Crystal & System & Functional & Remark & Result \\
\hline
Ru(EtCp)2 adsorbed on Ru(0001) precovered with 3.8 CO per nm² & 1.59 nm² cell & RPBE//rev-vdW-DF2 & the same calculation in rev-vdW-DF2 missed its lab check on clean surfaces & adsorption energy (negative if bound) 0.57 eV; change in adsorption energy from the clean surface (positive if weaker) 0.00 eV \\
InMe3 adsorbed on amorphous Si3N4 with 4.3 F and 4.3 NH per nm² & coverage 0.86 per nm², intact & rev-vdW-DF2//r2SCAN+rVV10 & not checked against measurements; one small patch, and a learned potential made the glass; the surface is metastable, as it has a lower form & adsorption energy (negative if bound) -0.66 eV \\